Calculated properties

the gas-phase dissociative electron attachment e⁻ + LaI2(OH) → LaI2⁻ + OH was studied in PBE0-D3(BJ)//ωB97X-D3(BJ) (remark: not checked against measurements), where its 0 K thermochemical threshold energy equals 3.93 eV.
Within r²SCAN-D4//ωB97X-D3(BJ), H atom elimination from SiHBr upon gas-phase electron capture to leave the SiBr⁻ anion (remark: not checked against measurements) is found to have a 0 K thermochemical threshold energy of 1.46 eV.
the gas-phase dissociative ionization e⁻ + Si(NMe2)2(OiPr) → Si(NMe2)(OiPr) + NMe2⁺ + 2 e⁻ was studied in ωB97M-V//ωB97X-D3(BJ) (remark: not checked against measurements; a ground state's spin is unsure; the ion is taken intact, though it has a lower isomer), where its 0 K thermochemical threshold energy equals 10.56 eV.
Within ωB97M-V//ωB97X-D3(BJ), the gas-phase dissociative electron attachment e⁻ + Se(iPr)Cl → Se(iPr)⁻ + Cl (remark: not checked against measurements) is found to have a 0 K thermochemical threshold energy of 0.90 eV.
the gas-phase dissociative electron attachment e⁻ + PCl2(NEtMe) → PCl2 + NEtMe⁻ was studied in B2GP-PLYP-D3(BJ)//ωB97X-D3(BJ) (remark: not checked against measurements), where its 0 K thermochemical threshold energy equals 2.51 eV.
NiO(g) + e⁻ → Ni(g) + O⁻(g) was studied in B2GP-PLYP-D3(BJ)//ωB97X-D3(BJ) (remark: not checked against measurements; the double hybrid and the other functionals disagree; spin-contaminated), where its 0 K thermochemical threshold energy equals 1.29 eV.
Within r²SCAN-D4//ωB97X-D3(BJ), electron-induced dipolar dissociation (DD) of an isolated OsS molecule into Os⁺ and S⁻ (remark: not checked against measurements; includes a large, rough spin-orbit shift) is found to have a 0 K thermochemical threshold energy of 10.40 eV.
Br atom elimination from SbBr2(NH2) upon gas-phase electron capture to leave the SbBr(NH2)⁻ anion was studied in r²SCAN-D4//ωB97X-D3(BJ) (remark: not checked against measurements), where its 0 K thermochemical threshold energy equals 1.50 eV.
the ion-pair process e⁻ + AlCl(NH3) → [AlCl]⁻ + [NH3]⁺ + e⁻ (gas phase) was studied in ωB97M-V//ωB97X-D3(BJ) (remark: not checked against measurements), where its 0 K thermochemical threshold energy equals 10.53 eV.
the gas-phase dissociative ionization e⁻ + CoF(CO) → CoF + CO⁺ + 2 e⁻ was studied in B2GP-PLYP-D3(BJ)//ωB97X-D3(BJ) (remark: not checked against measurements; a ground state's spin is unsure), where its 0 K thermochemical threshold energy equals 16.56 eV.
the gas-phase dissociative ionization e⁻ + WCl2(NH2) → WCl(NH2)⁺ + Cl + 2 e⁻ was studied in r²SCAN-D4//ωB97X-D3(BJ) (remark: not checked against measurements), where its 0 K thermochemical threshold energy equals 11.88 eV.
the gas-phase dissociative ionization e⁻ + SnH2(NCMe) → SnH(NCMe) + H⁺ + 2 e⁻ (NCMe: acetonitrile) was studied in r²SCAN-D4//ωB97X-D3(BJ) (remark: not checked against measurements), where its 0 K thermochemical threshold energy equals 16.21 eV.
Within B2GP-PLYP-D3(BJ)//ωB97X-D3(BJ), the gas-phase dissociative ionization e⁻ + MeCH=NH → CH2CHNH⁺ (rearranged) + H + 2 e⁻ (parent molecule: ethanimine) (remark: this method's mean absolute error is over its lab check's limit) is found to have a 0 K thermochemical threshold energy of 12.01 eV.
the gas-phase dissociative electron attachment e⁻ + InMe2(NSi2H6) → InMe2 + NSi2H6⁻ was studied in ωB97M-V//ωB97X-D3(BJ) (remark: not checked against measurements), where its 0 K thermochemical threshold energy equals 0.73 eV.
Within ωB97M-V//ωB97X-D3(BJ), the gas-phase dissociative ionization e⁻ + SiH3CH2SiH2Me → SiH3CH2SiHCH3⁺ (rearranged) + H + 2 e⁻ (parent molecule: 1,3-disilabutane) (remark: not checked against measurements) is found to have a 0 K thermochemical threshold energy of 10.09 eV.
the gas-phase ion-pair formation e⁻ + Ru(allyl)2 → Ru(allyl)⁺ + allyl⁻ + e⁻ was studied in B2GP-PLYP-D3(BJ)//ωB97X-D3(BJ) (remark: not checked against measurements; a ground state's spin is unsure), where its 0 K thermochemical threshold energy equals 9.50 eV.
the gas-phase DI process e⁻ + AgCl(C2H4) → 2e⁻ + AgCl⁺ + C2H4 was studied in PBE0-D3(BJ)//ωB97X-D3(BJ) (remark: not checked against measurements), where its 0 K thermochemical threshold energy equals 11.06 eV.
F atom elimination from GeF3(NH2) upon gas-phase electron capture to leave the GeF2(NH2)⁻ anion was studied in ωB97M-V//ωB97X-D3(BJ) (remark: not checked against measurements), where its 0 K thermochemical threshold energy equals 2.46 eV.
Within r²SCAN-D4//ωB97X-D3(BJ), the dissociative attachment process e + SiClI → I⁻ + SiCl in the gas phase (remark: not checked against measurements) is found to have a 0 K thermochemical threshold energy of -0.04 eV.
Within B2GP-PLYP-D3(BJ)//ωB97X-D3(BJ), the gas-phase dissociative electron attachment e⁻ + NbF5(NH3) → NbF4(NH3) + F⁻ (remark: not checked against measurements) is found to have a 0 K thermochemical threshold energy of 2.11 eV.
Within B2GP-PLYP-D3(BJ)//ωB97X-D3(BJ), the gas-phase ion-pair formation e⁻ + Sc(SiMe3)Cl2 → ScCl2⁻ + SiMe3⁺ + e⁻ (remark: not checked against measurements) is found to have a 0 K thermochemical threshold energy of 6.98 eV.
the gas-phase dissociative ionization e⁻ + CuCl(NCMe) → Cu(NCMe)⁺ + Cl + 2 e⁻ (NCMe: acetonitrile) was studied in ωB97M-V//ωB97X-D3(BJ) (remark: not checked against measurements), where its 0 K thermochemical threshold energy equals 10.52 eV.
the RuF(CO)4 + F⁺ + 2e⁻ channel in the electron ionization of gas-phase RuF2(CO)4 was studied in B2GP-PLYP-D3(BJ)//ωB97X-D3(BJ) (remark: not checked against measurements), where its 0 K thermochemical threshold energy equals 21.17 eV.
the gas-phase dissociative ionization e⁻ + ZnHCl → ZnH + Cl⁺ + 2 e⁻ was studied in PBE0-D3(BJ)//ωB97X-D3(BJ) (remark: not checked against measurements), where its 0 K thermochemical threshold energy equals 17.53 eV.